Al7P2As3Bi2 [R3m, #160] by DFT (PBEsol) -> electronic density of states near the Fermi level (within about 0.4 eV) 0.090 states/eV per atom
NbNi2Al [P63/mmc, #194] by DFT-LDA (remark: doubtful: it includes the strain energy of another functional's geometry) -> enthalpy of formation -0.48 eV per atom
Sc4SnC2Sb [P-6m2] by WC -> theoretical energy gap 0.00 eV
LaInSi [P63/mmc] by HSE06 hybrid DFT (remark: without LO-TO splitting) -> maximum zone-center phonon frequency (no LO-TO splitting) 320 cm-1